DFT results

With r2SCAN, we obtain for In6LaCa5 in Cmmm a La 5d PDOS per atom integrated over occupied states of 2.4, a La 5d-band center vs. EF (occupied states) of -1.95 eV, a La 4f PDOS per atom integrated over occupied states of 0.1, a La 4f-band center vs. EF (occupied states) of -0.97 eV, an In 5s PDOS per atom integrated over occupied states of 1.5 and an In 5s-band center vs. EF (occupied states) of -5.34 eV.
Calculations on La4O4Se2S in Amm2 with r2SCAN yield a La 5d PDOS per atom integrated over occupied states of 1.3, an occupied La 5d band center relative to the valence band maximum of -2.88 eV, a La 4f PDOS per atom integrated over occupied states of 0.2, an occupied La 4f band center relative to the valence band maximum of -2.09 eV, an O 2p PDOS per atom integrated over occupied states of 4.7 and an occupied O 2p band center relative to the valence band maximum of -2.65 eV.
With r²SCAN+rVV10, we obtain for Pt2PdBr6 in C2/c a Pd 4d PDOS per atom integrated over occupied states of 9.0, an occupied Pd 4d band center relative to the valence band maximum of -2.07 eV, a Pt 5d PDOS per atom integrated over occupied states of 8.7, an occupied Pt 5d band center relative to the valence band maximum of -2.06 eV, a Br 4p PDOS per atom integrated over occupied states of 5.2 and an occupied Br 4p band center relative to the valence band maximum of -3.33 eV.
With r2SCAN, we obtain for Pd2AuGa4 in C2/m a Pd 4d PDOS per atom integrated over occupied states of 9.2, a Pd 4d-band center vs. EF (occupied states) of -3.73 eV, an Au 5d PDOS per atom integrated over occupied states of 9.5, an Au 5d-band center vs. EF (occupied states) of -5.15 eV, a Ga 4s PDOS per atom integrated over occupied states of 1.2 and a Ga 4s-band center vs. EF (occupied states) of -6.43 eV.